First-principles data

When the gas-phase Mo(CO)5···SiF(OH)(OSiH3)2 prereaction complex leading to MoH(OSiF(OSiH3)2)(CO)5 (singlet; second reactant: a molecular model of a silanol beside a fluoride; surface modeled: silica) is calculated with ωB97X-D3(BJ), the ΔS with respect to the free reactants at 298 K and 1 bar is -201.6 J/(mol K) and the Hirshfeld group charge Q of the atoms originating from the first reactant is -0.10 e.
When the pre-reactive complex for the oxidative addition reaction W(CO)$_5$ + CH$_3$OH → WH(CH$_3$O)(CO)$_5$ in the gas phase (singlet spin state) is calculated with ωB97X-D3(BJ), the ΔS with respect to the free reactants at 298 K and 1 bar is -145.2 J/(mol K) and the Hirshfeld group charge Q of the atoms originating from the first reactant is -0.23 e.
We ran ωB97X-D3(BJ) on the product complex (PC) for the ligand exchange WOCl$_4$(g) + AlH(CH$_3$)$_2$(g) → WH(O)Cl$_3$(g) + Al(CH$_3$)$_2$Cl(g) (singlet spin state) and found that its ΔS with respect to the free reactants at 298 K and 1 bar is -165.5 J/(mol K), its length of the additional Cl-Al bond between the two reactants is 2.34 Å, its Mayer bond order of the additional Cl–Al bond between the two reactants is 0.54 and its Hirshfeld group charge Q of the atoms originating from the first reactant is 0.01 e.
We ran ωB97X-D3(BJ) on the product complex of the gas-phase reaction RuCp2 + Si(NH2)4 → Ru(NHSi(NH2)3)Cp + CpH (singlet; second reactant: a molecular model of an amino group; surface modeled: silicon nitride) and found that its ΔS with respect to the free reactants at 298 K and 1 bar is -162.0 J/(mol K), its length of the additional Ru-N bond between the two reactants is 2.16 Å, its Mayer bond order of the additional Ru–N bond between the two reactants is 0.48 and its Hirshfeld group charge Q of the atoms originating from the first reactant is 0.14 e.